Q: What does PBE give for the (111) facet of ceria (CeO2) [Fm-3m] (film thickness 6.2 Å)?
A: The EA is 4.51 eV.
In the lab, CeO2 (Fm-3m) shows an electron affinity of 4 eV (from conduction band minimum versus vacuum).

Q: What does rev-vdW-DF2 give for IMoP [P63mc]?
A: The theoretical band gap Eg is 0.00 eV.

Q: What does optB86b-vdW give for the (110) facet of Heusler Ag2LiSn [Fm-3m] (film thickness 9.3 Å)?
A: The density of states within about 0.2 eV of the Fermi energy is 0.289 states/eV per atom.

Q: What does PBE give for the (001) facet of B20 manganese monosilicide [P213] (film thickness 4.5 Å)?
A: The average distance from each atom to its closest neighbor is 2.359 Å, the film thickness measured between the outermost atomic centers is 3.053 Å and the minimum distance between any two atoms is 2.331 Å.

Task: estimate the PBE result for CdCl2I2Rb2 [I4/mmm].
Answer: average volume per atom 39.1 Å³/atom

Q: What does PBEsol give for an O_N center (site 2 of 6) in InAl2N3 (indium aluminum nitride) [Cm] (site fraction 1/18)?
A: The theoretical largest energy gap near the Fermi level is 1.480 eV and the theoretical electronic gap between occupied and empty levels is 0.000 eV.

Task: estimate the r2SCAN result for AuMg3 [P63/mmc].
Answer: density of states within about 0.4 eV of the Fermi energy 0.304 states/eV per atom

Task: estimate the PBE result for an O_i⁰ center in tetragonal molybdenum dioxide (O-rich environment, 24 atoms per supercell) (remark: doubtful).
Answer: ΔEf 0.09 eV